Computed values

## antimony(III) telluride (Sb2Te3), two-dimensional (2D) nanosheet, +2% biaxial strain in its plane
DFT-PBE results
lowest zone-center optical phonon frequency (negative if imaginary): 43.61 1/cm

## Zr2SiGeO8 (Pmmm, No. 47)
DFT-PBEsol results
volume per atom: 10.9 Å3/atom

## InGaAlN3 (P3m1)
DFT-PBEsol results
polycrystalline shear wave velocity: 3.783 km s⁻¹
elastic Debye temperature θD: 543.3 K

## PtRbCsCl6 (F-43m, No. 216), at 1.5 GPa
DFT (LDA) results
calculated band gap: 1.36 eV